DFT results

[r2SCAN] LaAuC2O6 in C2/c: n(C 2p) per atom summed over filled states = 1.4, centre of gravity of the occupied C 2p states with respect to the top of the valence band = -6.41 eV, n(O 2p) per atom summed over filled states = 4.7, centre of gravity of the occupied O 2p states with respect to the top of the valence band = -3.70 eV
[r2SCAN] Sn2Ni2Ce in I4/mmm: n(Sn 5s) per atom summed over filled states = 1.4, centre of gravity of the occupied Sn 5s states with respect to the Fermi energy = -7.85 eV, n(Sn 5p) per atom summed over filled states = 3.0, centre of gravity of the occupied Sn 5p states with respect to the Fermi energy = -2.90 eV
[r2SCAN] Sc5NbZn4 in P4/mmm: n(Sc 3d) per atom summed over filled states = 2.1, centre of gravity of the occupied Sc 3d states with respect to the Fermi energy = -1.51 eV, n(Nb 4d) per atom summed over filled states = 4.4, centre of gravity of the occupied Nb 4d states with respect to the Fermi energy = -1.36 eV, n(Zn 3d) per atom summed over filled states = 9.9, centre of gravity of the occupied Zn 3d states with respect to the Fermi energy = -7.26 eV
[r2SCAN] Al15Mg2La2 in R-3m: n(La 5d) per atom summed over filled states = 2.3, centre of gravity of the occupied La 5d states with respect to the Fermi energy = -2.44 eV, n(La 4f) per atom summed over filled states = 0.2, centre of gravity of the occupied La 4f states with respect to the Fermi energy = -1.15 eV, n(Al 3p) per atom summed over filled states = 2.2, centre of gravity of the occupied Al 3p states with respect to the Fermi energy = -3.85 eV
[r2SCAN+rVV10] C14H18ClNO3 in P-1: n(N 2p) per atom summed over filled states = 3.8, centre of gravity of the occupied N 2p states with respect to the top of the valence band = -5.35 eV, n(Cl 3p) per atom summed over filled states = 5.1, centre of gravity of the occupied Cl 3p states with respect to the top of the valence band = -3.85 eV
[r2SCAN+rVV10] C22H24N4NiO8 in P-1: n(C 2p) per atom summed over filled states = 2.7, centre of gravity of the occupied C 2p states with respect to the top of the valence band = -5.25 eV, n(O 2p) per atom summed over filled states = 4.9, centre of gravity of the occupied O 2p states with respect to the top of the valence band = -4.44 eV
[r2SCAN] NiCo5 in Cm: n(Co 3d) per atom summed over filled states = 7.8, centre of gravity of the occupied Co 3d states with respect to the Fermi energy = -2.80 eV, n(Ni 3d) per atom summed over filled states = 8.8, centre of gravity of the occupied Ni 3d states with respect to the Fermi energy = -2.54 eV
[r2SCAN] LaKCs2F6 in P21/c: n(La 4f) per atom summed over filled states = 0.2, centre of gravity of the occupied La 4f states with respect to the top of the valence band = -0.43 eV, n(F 2p) per atom summed over filled states = 5.7, centre of gravity of the occupied F 2p states with respect to the top of the valence band = -0.60 eV